Ni3La2Ge (space group P-6m2), (11-20)-oriented surface, 8.2-Å-thick slab by r2SCAN meta-GGA → average DOS within approximately ±0.2 eV of the Fermi level 0.940 states/eV per atom
Ti2As (space group I4/mmm), (001)-oriented surface, 7.0-Å-thick slab by BEEF-vdW → average DOS within approximately ±0.2 eV of the Fermi level 1.310 states/eV per atom
Ni (space group Fm-3m), (110) surface, 12.2 Å film by r2SCAN meta-GGA → average DOS within approximately ±0.2 eV of the Fermi level 1.210 states/eV per atom, spin polarization near the Fermi level -76.77 %, largest on-site spin moment 0.856 Bohr magnetons
VTa3Hf2C6 (space group C2/m), (100)-oriented surface, 14.1-Å-thick slab by r²SCAN+SOC → average DOS within approximately ±0.2 eV of the Fermi level 0.358 states/eV per atom
RuHf2Si2 (space group P4/mbm), (100)-oriented surface, 9.4-Å-thick slab by TM → average DOS within approximately ±0.2 eV of the Fermi level 0.614 states/eV per atom
PdFe4Hf5 (space group P4/mmm), (110)-oriented surface, 8.7-Å-thick slab by GGA-PBEsol → average DOS within approximately ±0.2 eV of the Fermi level 0.918 states/eV per atom
PdFeP (space group P4/nmm), (100)-oriented surface, 10.8-Å-thick slab by HSE06 hybrid DFT → average DOS within approximately ±0.2 eV of the Fermi level 0.190 states/eV per atom, spin polarization near the Fermi level -0.44 %, largest on-site spin moment 2.808 Bohr magnetons
AlY3 (space group Pm-3m), (111)-oriented surface, 10.9-Å-thick slab by DFT-LDA → average DOS within approximately ±0.2 eV of the Fermi level 1.470 states/eV per atom
Fe3Pt (space group I4/mmm), (100) surface, 3.7 Å film by r2SCAN meta-GGA → average DOS within approximately ±0.2 eV of the Fermi level 0.813 states/eV per atom, spin polarization near the Fermi level -55.96 %, largest on-site spin moment 3.347 Bohr magnetons
AlScGe (space group P4/nmm), (100)-oriented surface, 7.7-Å-thick slab by GGA-PBEsol → average DOS within approximately ±0.2 eV of the Fermi level 0.668 states/eV per atom
Zr2Ti3Ge4 (space group P21/c), (010) surface, 13.8 Å film by DFT-LDA → average DOS within approximately ±0.2 eV of the Fermi level 0.787 states/eV per atom
AlCo2YC (space group Cmcm), (100)-oriented surface, 7.6-Å-thick slab by HSE06 hybrid DFT → average DOS within approximately ±0.2 eV of the Fermi level 0.476 states/eV per atom
AlMo2 (space group P-3m1), (10-11)-oriented surface, 4.4-Å-thick slab by HSE06 hybrid DFT → average DOS within approximately ±0.2 eV of the Fermi level 0.671 states/eV per atom
Sc2Pt2Ga, (100) film, about 8 Å thick (on the ordered crystal's own axes), with Al for the outermost Ga by HSE12s+SOC → average DOS within approximately ±0.2 eV of the Fermi level 0.515 states/eV per atom
SnGa6 (space group P4/nbm), (101)-oriented surface, 9.4-Å-thick slab by HSE06 hybrid DFT (remark: doubtful) → average DOS within approximately ±0.2 eV of the Fermi level 0.349 states/eV per atom
CuTiZr2, slab model of the (110) surface, ca. 11 Å thick, outermost copper exchanged for gold by HSE06 hybrid DFT → average DOS within approximately ±0.2 eV of the Fermi level 0.752 states/eV per atom